DFT results

When the band of the Si-O stretch of OH bonded to Si (mixed with the motion of the slab's own bonds; the lower in wavenumber of 2 such; one mode per cell) at the reacting site after the step O-Hf(C5H5)(NMe2)2* → O-HfH(C5H5)(NMe2)* + MeN=CH2 (earlier: HfCp(NMe2)3 binds at O-H and loses NMe2 as HNMe2) on (101) surface of α-cristobalite SiO2 with 4.9 Q³ silanols/nm² (cell area 1.6 nm²) is calculated with rev-vdW-DF2 (remark: such values missed their lab check in r2SCAN+rVV10; the product may have lower forms), the vibrational frequency in the harmonic approximation is 882 cm⁻¹.